Computed values

HSE06 run on Hf6PtC4 [C2/m] finished: D_calc = 12.89 g/cc, decomposition energy (negative if stable) = 173 meV per atom
HSEsol run on tetragonal HoAgTe2 [No. 113] finished: D_calc = 7.76 g/cc, decomposition energy (negative if stable) = -10 meV per atom [experiment: HoAgTe2 (tetragonal, AgGdTe2 type): density = 7.6 g/cm³ (X-ray)]
r2SCAN+rVV10 run on hexagonal Ho10In3Bi3 [No. 189] finished: D_calc = 9.72 g/cc, decomposition energy (negative if stable) = -22 meV per atom, density of states at the Fermi level = 0.47 per eV per atom
r2SCAN run on orthorhombic Ir2HfSi [No. 63] finished: D_calc = 16.03 g/cc, decomposition energy (negative if stable) = 23 meV per atom, cohesive energy Ec = 7.32 eV per atom, density of states at the Fermi level = 0.57 per eV per atom
r2SCAN+U run on monoclinic Sr2GdMoO6 [No. 14] finished: D_calc = 6.14 g/cc, decomposition energy (negative if stable) = 10 meV per atom
r2SCAN run on cubic NaSr4B3N6 [No. 229] finished: D_calc = 3.80 g/cc, decomposition energy (negative if stable) = -60 meV per atom, cohesive energy Ec = 5.22 eV per atom [experiment: density = 3.754 g/cm³ (cubic, calculated from X-ray cell)]
r2SCAN0 run on CsPrP4O12 [P21/c] finished: D_calc = 3.80 g/cc, decomposition energy (negative if stable) = -23 meV per atom
r2SCAN+U run on Dy2NiMnO6 double perovskite finished: D_calc = 8.22 g/cc, decomposition energy (negative if stable) = -43 meV per atom
r2SCAN run on TeSO5 [P-1] finished: D_calc = 4.12 g/cc, decomposition energy (negative if stable) = -14 meV per atom, cohesive energy Ec = 3.98 eV per atom
r2SCAN run on CaAu2Si2 [I4/mmm] finished: D_calc = 8.64 g/cc, decomposition energy (negative if stable) = -4 meV per atom, cohesive energy Ec = 4.16 eV per atom, density of states at the Fermi level = 0.25 per eV per atom
r2SCAN run on cubic boron monoarsenide finished: D_calc = 5.20 g/cc, decomposition energy (negative if stable) = 19 meV per atom, cohesive energy Ec = 4.63 eV per atom [experiment: density = 5.22 g/cm³ (zincblende, 300 K)]
r2SCAN run on tetragonal FeNi7 [No. 123] finished: D_calc = 9.08 g/cc, decomposition energy (negative if stable) = 12 meV per atom, cohesive energy Ec = 4.71 eV per atom, density of states at the Fermi level = 1.02 per eV per atom
r2SCAN run on tetragonal Sc4HfN4 [No. 87] finished: D_calc = 5.97 g/cc, decomposition energy (negative if stable) = 56 meV per atom, cohesive energy Ec = 6.53 eV per atom, density of states at the Fermi level = 0.26 per eV per atom
r2SCAN+D4 run on monoclinic HfS2Br2 [No. 12] finished: D_calc = 5.05 g/cc, decomposition energy (negative if stable) = 21 meV per atom
rev-vdW-DF2 run on triclinic AuSe4S2Br2 [No. 2] finished: D_calc = 5.28 g/cc, decomposition energy (negative if stable) = 62 meV per atom, density of states at the Fermi level = 0.54 per eV per atom
r2SCAN run on BiAl(BO3)2 [C2] finished: D_calc = 4.35 g/cc, decomposition energy (negative if stable) = 26 meV per atom, cohesive energy Ec = 5.99 eV per atom
HSE06 run on TbMoO4Cl [C2/m] finished: D_calc = 4.82 g/cc, decomposition energy (negative if stable) = -21 meV per atom
r2SCAN+D4 run on tetragonal antimony trichloride difluoride [No. 82] finished: D_calc = 3.01 g/cc, decomposition energy (negative if stable) = -5 meV per atom
r2SCAN run on rhombohedral Tb2CTe [No. 166] finished: D_calc = 8.40 g/cc, decomposition energy (negative if stable) = -22 meV per atom, density of states at the Fermi level = 0.09 per eV per atom
r2SCAN run on orthorhombic RbGd2CuSe4 [No. 63] finished: D_calc = 6.00 g/cc, decomposition energy (negative if stable) = -31 meV per atom, cohesive energy Ec = 4.59 eV per atom
r2SCAN+rVV10 run on rhombohedral InSb3S6 [No. 160] finished: D_calc = 4.68 g/cc, decomposition energy (negative if stable) = 66 meV per atom, cohesive energy Ec = 3.32 eV per atom
r2SCAN run on cubic La3GdO [No. 221] finished: D_calc = 6.97 g/cc, decomposition energy (negative if stable) = 13 meV per atom, cohesive energy Ec = 4.96 eV per atom, density of states at the Fermi level = 0.79 per eV per atom
r2SCAN run on orthorhombic Ca2AuN [No. 63] finished: D_calc = 6.15 g/cc, decomposition energy (negative if stable) = -38 meV per atom, cohesive energy Ec = 4.01 eV per atom, density of states at the Fermi level = 0.08 per eV per atom
r2SCAN run on monoclinic TlV5Se8 [No. 8] finished: D_calc = 6.08 g/cc, decomposition energy (negative if stable) = 4 meV per atom, cohesive energy Ec = 4.21 eV per atom